Computed values

Compound	Symmetry	Method	Site moments (Mn) [μB]	Site moments (Co) [μB]
Co₂Mn	No. 227	r2SCAN	3.79	1.97